Simulation summary

compound & space group & system & method & remark & surface energy per unit area [J/m2] \\
\hline
TiCoSi & P21/m & (010) surface, 7.3 Å film & r2SCAN meta-GGA & doubtful: it includes the strain energy of another functional's geometry & 2.8 \\
CoLaPdSb2 & P4/nmm, #129 & (110) slab, 9.0 Å thick film & SCAN+rVV10 & doubtful: it includes the strain energy of another functional's geometry & 1.2 \\
HfN5Ti2V2 & I4/mmm, #139 & (110) slab, 6.3 Å thick film & r²SCAN+SOC & doubtful: it includes the strain energy of another functional's geometry & 1.4 \\
WAu & Pm-3m & (110) surface, 18.1 Å film & optB88-vdW & doubtful: it includes the strain energy of another functional's geometry & -0.3 \\
Ta2WMo2 & Fmm2 & (010) surface, 6.8 Å film & MS0 & doubtful: it includes the strain energy of another functional's geometry & 3.1 \\
Co3Fe & I4/mmm, #139 & (100) slab, 8.7 Å thick film & PET-OMat-S (machine-learned potential) & - & 2.6 \\
La2Mg5Y & I4/mmm, #139 & (110) slab, 5.2 Å thick film & HSE06 hybrid DFT & doubtful: it includes the strain energy of another functional's geometry & 0.8 \\
B4HfTa & P6/mmm, #191 & (11-20) slab, 6.2 Å thick film & r²SCAN+SOC & - & 3.0 \\
Hg2Mg3Se5 & I-4m2, #119 & (100) slab, 4.3 Å thick film & MS1 & doubtful: it includes the strain energy of another functional's geometry & 0.3 \\
Au4Ba3 & Immm, #71 & (010) slab, 11.7 Å thick film & DFT-LDA & doubtful: it includes the strain energy of another functional's geometry & 0.9 \\
AgSr8 & I4/mmm, #139 & (100) slab, 6.8 Å thick film & HSE06 hybrid DFT & doubtful: it includes the strain energy of another functional's geometry & 0.3 \\
Sc3Rh4Zn & R-3m & (10-10) surface, 6.4 Å film & AM05 & doubtful: it includes the strain energy of another functional's geometry & 2.2 \\
OZn & I4/m, #87 & (100) slab, 8.2 Å thick film & SevenNet-l3i5 (machine-learned potential) & - & 0.5 \\
BaGe2Mg2Zn2 & R-3m, #166 & (11-20) slab, 11.2 Å thick film & r2SCAN meta-GGA & - & 0.6 \\
ScCuIn & P63/mmc & (11-20) surface, 9.0 Å film & DFT-LDA & doubtful: it includes the strain energy of another functional's geometry & 1.6 \\
Sc2SeSi & R-3m, #166 & (11-20) slab, 7.6 Å thick film & r²SCAN+SOC & - & 1.3 \\